{"compound": "Tl3Sr2PaO6", "space_group": "C2/m", "method": "r2SCAN shifted to the HSE06 gap", "RI (long-wavelength limit)": 2.32, "electronic dielectric constant": 5.40, "n(589 nm)": 2.49, "optical anisotropy Δn in the long-wavelength limit": 0.035, "birefringence at 589 nm": 0.066, "reciprocal dispersive power": 9.2}
{"compound": "K3NdAc2Te6", "space_group": "C2/m", "method": "HSE06 hybrid DFT", "remark": "4f levels left out", "calculated band gap [eV]": 2.28}